DFT results

Task: estimate the r²SCAN result for a neutral V_Ta center in orthorhombic HfTaNbC₃ (Imm2) (30 atoms per supercell, pure elements as reference).
Answer: formation energy E_f 5.36 eV

Q: What does PBE+D3(BJ) give for a neutral Cu vacancy in Cu2InGaO4 (P-3m1) (32-atom cell, from the pure elements) (remark: doubtful: it includes the strain energy of another functional's geometry)?
A: The formation energy E_f is 1.14 eV.

Q: What does PBEsol+D3(BJ) give for a neutral V_Ga center in trigonal In₂GaP₃ (P3m1) (24 atoms per supercell, pure elements as reference) (remark: doubtful: it includes the strain energy of another functional's geometry)?
A: The formation energy E_f is 4.32 eV.

Q: What does GGA-PBEsol give for a neutral Ptᵢ center in orthorhombic PtNi₃Si₄ (Pmc2₁) (32 atoms per supercell, pure elements as reference) (remark: doubtful: it includes the strain energy of another functional's geometry)?
A: The formation energy E_f is -0.06 eV.

Task: estimate the GGA-PBE result for a neutral V_In center in rhombohedral InGaZnO₄ (IGZO) (R3m) (28 atoms per supercell, pure elements as reference) (remark: doubtful: it includes the strain energy of another functional's geometry).
Answer: formation energy E_f 8.33 eV

Q: What does MACE-MPA-0 (machine-learned potential) give for a neutral Li vacancy (site 2 of 2) in Li2TaNbO6 (R3) (40-atom cell, from the pure elements)?
A: The formation energy E_f is 4.09 eV.

Q: What does GGA-PBEsol give for a neutral Ni_Pt center (next to 4 Mn, 4 Ni and 4 Pt) in tetragonal Mn₂Pt₃Ni₃ (P4mm) (32 atoms per supercell, pure elements as reference)?
A: The formation energy E_f is 0.45 eV.

Task: estimate the PET-OMat-S (machine-learned potential) result for a neutral Ga_In center in tetragonal InGaAl₂N₄ (I4̄) (32 atoms per supercell, pure elements as reference).
Answer: formation energy E_f -1.09 eV

Task: estimate the SevenNet-l3i5 (machine-learned potential) result for a neutral V_Ru center in cubic CoRuAl₂ (Fm3̄m) (32 atoms per supercell, pure elements as reference).
Answer: formation energy E_f 1.28 eV

Task: estimate the GGA-PBEsol result for a neutral Ir vacancy in SrCaIr3O8 (R3m) (26-atom cell, from the pure elements) (remark: doubtful).
Answer: formation energy E_f 2.26 eV

Q: What does MACE-MPA-0 (machine-learned potential) give for a neutral Si_Ge center in monoclinic GeSi₂O₆ (C2) (36 atoms per supercell, pure elements as reference)?
A: The formation energy E_f is -3.55 eV.

Q: What does LDA give for a neutral Ge-on-Bi antisite (site 1 of 2) in GeBi2Sb2Te7 (P3m1) (36-atom cell, from the pure elements) (remark: doubtful: it includes the strain energy of another functional's geometry)?
A: The formation energy E_f is 0.94 eV.

Q: What does GGA-PBEsol give for a neutral Hᵢ center in tetragonal Tc₂Al (I4/mmm) (27-atom cell, Al-rich growth conditions)?
A: The formation energy E_f is 0.50 eV.

Q: What does GGA-PBEsol give for a neutral Ga vacancy in zinc-blende GaP (F-43m) (32-atom cell, Ga-rich)?
A: The formation energy E_f is 4.40 eV.

Task: estimate the r²SCAN result for a neutral Zn-on-Sn antisite in ZnSnP2 (P-4m2) (32-atom cell, from the pure elements).
Answer: formation energy E_f 1.16 eV

Task: estimate the GGA-PBE result for a neutral In vacancy (site 4 of 4) in In4GaAlSb6 (Pm) (24-atom cell, from the pure elements) (remark: doubtful).
Answer: formation energy E_f 2.24 eV

Task: estimate the GGA-PBEsol result for a neutral Si_Pd center in rhombohedral RuPdSi₄ (R3̄m) (24 atoms per supercell, pure elements as reference).
Answer: formation energy E_f 1.54 eV

Q: What does PBE+D3(BJ) give for a neutral V_As center (site 2 of 4) in monoclinic In₃Al₂As₄Sb (Cm) (30 atoms per supercell, pure elements as reference) (remark: doubtful: it includes the strain energy of another functional's geometry)?
A: The formation energy E_f is 1.93 eV.

Task: estimate the r²SCAN result for a neutral V_O center in cubic CdO (cadmium oxide) (Fm3̄m) (32-atom cell, O-rich growth conditions).
Answer: formation energy E_f 3.31 eV

Task: estimate the GGA-PBEsol result for a neutral Nb_Hf center in a sheet of HfNbS₄ (+1% in-plane biaxial strain, 36-atom supercell, referenced to the pure elements).
Answer: formation energy E_f 1.22 eV

Q: What does GGA-PBEsol give for a neutral V_Zn center in orthorhombic Na₂ZnS₂ (Ibam) (30 atoms per supercell, pure elements as reference) (remark: doubtful: it includes the strain energy of another functional's geometry)?
A: The formation energy E_f is 3.74 eV.

Q: What does MACE-MPA-0 (machine-learned potential) give for a neutral v_V center in bcc vanadium (32 atoms per supercell, pure elements as reference)?
A: The formation energy E_f is 2.72 eV.
As measured, V (bcc, Im-3m) has a vacancy formation energy of 2.1 eV.

Task: estimate the LDA result for a neutral Oᵢ center in triclinic Zr₂Ti₂Si₃Ge (P1) (32 atoms per supercell, pure elements as reference) (remark: doubtful: it includes the strain energy of another functional's geometry).
Answer: formation energy E_f -2.63 eV

Q: What does LAK give for a neutral V_Ge center (site 2 of 3) in monoclinic SnGe₃Si₂N₈ (Pm) (28 atoms per supercell, pure elements as reference) (remark: doubtful: it includes the strain energy of another functional's geometry)?
A: The formation energy E_f is 8.58 eV.